aqueous conversion of [Y(H3SiO4)2(H2O)6]⁺ (dodecahedral, singlet, ligand bound by 2 O, protonated at O ×6) to [Y(H3SiO4)2(H2O)5]⁺ (pentagonal bipyramidal, singlet, ligand bound by 2 O, protonated at O ×6), balanced by liquid water; ligand, in any protonation state: silicate
functional: ωB97M-V/SMD//B3LYP-D4 with no outer waters
remark: not checked against measurements
standard Gibbs free energy change at 25 °C: 2.4 kJ mol⁻¹

aqueous conversion of [RuO2(C4H4O6)(H2O)] (trigonal bipyramidal, triplet, ligand bound by 1 alcohol O and 1 carboxyl O, protonated at alcohol O and carboxyl O) to [RuO(C4H5O6)(OH)3] (square pyramidal, singlet, ligand bound by 1 alcohol O, protonated at alcohol O and carboxyl O ×2), balanced by liquid water; ligand, in any protonation state: L-tartrate
functional: ωB97M-V/SMD//B3LYP-D4 with no outer waters
remark: not checked against measurements
standard Gibbs free energy change at 25 °C: 12.9 kJ mol⁻¹

aqueous conversion of [TiO(C2H4O2)(OH)2]²⁻ (distorted square pyramidal, singlet, ligand bound by 2 alcohol O) to [TiO(C2H5O2)(OH)3]²⁻ (square pyramidal, singlet, ligand bound by 1 alcohol O, protonated at alcohol O), balanced by liquid water; ligand, in any protonation state: ethylene glycol
functional: r2SCAN-D4/SMD//B3LYP-D4 with no outer waters
remark: not checked against measurements
standard Gibbs free energy change at 25 °C: 9.8 kJ mol⁻¹

aqueous conversion of [Sn(C2H3O2)2(H2O)2] (seesaw, singlet, ligand bound by 2 carboxyl O) to [Sn(C2H3O2)2(H2O)] (pyramidal, with the ion at the apex, singlet, ligand bound by 3 carboxyl O), balanced by liquid water; ligand, in any protonation state: acetate
functional: ωB97M-V/SMD//B3LYP-D4 with 12 explicit outer waters and a learned potential's vibrations
remark: not checked against measurements; unsure by about 10 kJ/mol
standard Gibbs free energy change at 25 °C: 11.0 kJ mol⁻¹

aqueous conversion of [CeCl2(OH)(H2O)4]⁺ (pentagonal bipyramidal, singlet) to [CeCl2(OH)(H2O)5]⁺ (dodecahedral, singlet), balanced by liquid water
functional: ωB97M-V/SMD//B3LYP-D4 with no outer waters
remark: not checked against measurements
standard Gibbs free energy change at 25 °C: 6.2 kJ mol⁻¹

aqueous conversion of [TaO(C6H5O7)(OH)2]²⁻ (distorted octahedral, singlet, ligand bound by 1 alcohol O and 2 carboxyl O, protonated at carboxyl O) to [Ta(C6H5O7)(OH)4]²⁻ (octahedral, singlet, ligand bound by 1 alcohol O and 1 carboxyl O, protonated at carboxyl O), balanced by liquid water; ligand, in any protonation state: citrate
functional: LC-ωPBE-D3(BJ)/SMD//B3LYP-D4 with no outer waters
remark: not checked against measurements
standard Gibbs free energy change at 25 °C: 31.7 kJ mol⁻¹

aqueous conversion of [Ta(C6H5O)(OH)5]⁻ (octahedral, singlet, ligand bound by 1 phenolic O) to [TaO(C6H5O)(OH)3]⁻ (square pyramidal, singlet, ligand bound by 1 phenolic O), balanced by liquid water; ligand, in any protonation state: phenolate
functional: r2SCAN-D4/SMD//B3LYP-D4 with no outer waters
remark: not checked against measurements
standard Gibbs free energy change at 25 °C: 5.6 kJ mol⁻¹

aqueous conversion of [Co(C6H12NO4)(H2O)2]⁺ (distorted octahedral, quartet, ligand bound by 2 alcohol OH, 1 amine N and 1 carboxyl O, protonated at coordinated alcohol O ×2) to [Co(C6H12NO4)(H2O)]⁺ (trigonal bipyramidal, quartet, ligand bound by 2 alcohol OH, 1 amine N and 1 carboxyl O, protonated at coordinated alcohol O ×2), balanced by liquid water; ligand, in any protonation state: bicinate
functional: PBE0-D3(BJ)/SMD//B3LYP-D4 with no outer waters
remark: not checked against measurements
standard Gibbs free energy change at 25 °C: 4.9 kJ mol⁻¹

aqueous conversion of [Co(SO4)(OH)(H2O)4] (octahedral, singlet, ligand bound by 1 sulfuryl O) to [Co(SO4)(OH)(H2O)3] (octahedral, singlet, ligand bound by 2 sulfuryl O), balanced by liquid water; ligand, in any protonation state: sulfate
functional: PBE0-D3(BJ)/SMD//B3LYP-D4 with no outer waters
remark: not checked against measurements
standard Gibbs free energy change at 25 °C: 8.6 kJ mol⁻¹

aqueous conversion of [Ti(C2H3O3)(OH)(H2O)4]²⁺ (octahedral, singlet, ligand bound by 1 alcohol O, protonated at carboxyl O) to [TiO(C2H4O3)(H2O)4]²⁺ (octahedral, singlet, ligand bound by 1 carboxyl O, protonated at alcohol O and carboxyl O), balanced by liquid water; ligand, in any protonation state: glycolate
functional: ωB97M-V/SMD//B3LYP-D4 with 12 explicit outer waters and a learned potential's vibrations
remark: not checked against measurements; unsure by about 10 kJ/mol
standard Gibbs free energy change at 25 °C: 12.0 kJ mol⁻¹

aqueous conversion of [SnCl2(H2O)] (trigonal pyramidal, singlet) to [SnCl2(H2O)2] (seesaw, singlet), balanced by liquid water
functional: ωB97M-V/SMD//B3LYP-D4 with 12 explicit outer waters and a learned potential's vibrations
remark: not checked against measurements; unsure by about 10 kJ/mol
standard Gibbs free energy change at 25 °C: 15.0 kJ mol⁻¹

aqueous conversion of [RuO(C3H2O4)(H2O)3] (octahedral, triplet, ligand bound by 2 carboxyl O) to [Ru(C3H2O4)(OH)2(H2O)2] (octahedral, singlet, ligand bound by 2 carboxyl O), balanced by liquid water; ligand, in any protonation state: malonate
functional: PBE0-D3(BJ)/SMD//B3LYP-D4 with no outer waters
remark: not checked against measurements
standard Gibbs free energy change at 25 °C: 27.9 kJ mol⁻¹